First-principles data

[r2SCAN] huntite-type YGa3(BO3)4 (space group R32, #155): bulk modulus = 196 GPa
[r2SCAN] Ti5VFe4 (space group P4/mmm, #123): bulk modulus = 177 GPa
[r2SCAN+U] NdCoB5O10 (space group P21/c, #14): bulk modulus = 164 GPa
[r2SCAN+rVV10] Th3AsN3 (space group R-3, #148): bulk modulus = 108 GPa
[r2SCAN] ScB3O6 (space group C2): bulk modulus = 80 GPa
[r2SCAN] D019 YAl3: bulk modulus = 74 GPa
[r2SCAN+rVV10] Ag3PS4 (space group Pmn21, #31): bulk modulus = 54 GPa
[r2SCAN] FeCu (space group P4/mmm, #123): bulk modulus = 163 GPa